Calculated properties

r²SCAN run on rock-salt lanthanum phosphide finished: magnetic moment = 0.00 μB per atom
r²SCAN run on KAg2As2 in No. 139 finished: magnetic moment = 0.00 μB per atom
r²SCAN run on Sr5Cr5O14 in No. 8 finished: magnetic moment = 0.00 μB per atom
r²SCAN+rVV10 run on Fe5Al6 in No. 139 finished: magnetic moment = 0.00 μB per atom
r²SCAN+rVV10 run on BiGeTe3 in R3m finished: magnetic moment = 0.00 μB per atom
r²SCAN+rVV10 run on β-Ge3N4 in P63/m finished: magnetic moment = 0.00 μB per atom
r²SCAN run on Tl2MnSnTe4 in No. 121 finished: magnetic moment = 0.00 μB per atom
r²SCAN run on KSrNb2O6 in P4/mmm finished: magnetic moment = 0.00 μB per atom
r²SCAN+rVV10 run on B4C in Cm finished: magnetic moment = 0.00 μB per atom
r²SCAN run on TaAu3 in P4/mmm finished: magnetic moment = 0.00 μB per atom
r²SCAN+rVV10 run on BaCaBi in No. 139 finished: magnetic moment = 0.00 μB per atom
r²SCANh run on mercury tungstate (HgWO4) in No. 15 finished: magnetic moment = 0.00 μB per atom
r²SCAN run on LiMgH3 in No. 161 finished: magnetic moment = 0.00 μB per atom
r²SCAN run on BaCuTeF in No. 129 finished: magnetic moment = 0.00 μB per atom
r²SCAN run on Ca2PtN2 in No. 71 finished: magnetic moment = 0.00 μB per atom
r²SCAN run on YPdPt4 in No. 216 finished: magnetic moment = 0.00 μB per atom
r²SCAN run on Zr4Co2In3Sn2 in No. 10 finished: magnetic moment = 0.00 μB per atom
r²SCAN run on Co3Al2Si in No. 164 finished: magnetic moment = 0.25 μB per atom
r²SCAN run on Na8Sn3 in No. 166 finished: magnetic moment = 0.00 μB per atom
r²SCAN run on PuPt3 in Pm-3m finished: magnetic moment = 1.09 μB per atom
HSE run on Ca2ZnN2 in No. 139 finished: magnetic moment = 0.00 μB per atom
r²SCAN run on LaThTe6 in No. 38 finished: magnetic moment = 0.00 μB per atom
r²SCAN run on BiInS2 in No. 11 finished: magnetic moment = 0.00 μB per atom
r²SCAN run on Ti2Cr3Si in No. 194 finished: magnetic moment = 0.00 μB per atom
r²SCAN run on CsY3Cu2Te6 in No. 12 finished: magnetic moment = 0.00 μB per atom
r²SCAN run on YMg4Cu in No. 65 finished: magnetic moment = 0.00 μB per atom
r²SCAN run on scandium chromite (ScCrO3) in No. 161 finished: magnetic moment = 0.00 μB per atom
r²SCAN+rVV10 run on In2BiTe in No. 166 finished: magnetic moment = 0.00 μB per atom
revTPSS run on tetragonal dichromium boride finished: magnetic moment = 0.00 μB per atom
rev-vdW-DF2 run on NbMoS4 in No. 187 finished: magnetic moment = 0.00 μB per atom
r²SCAN run on Ti2VMo2 in No. 107 finished: magnetic moment = 0.00 μB per atom
GGA-PBEsol run on ScZr3N in No. 221 finished: magnetic moment = 0.00 μB per atom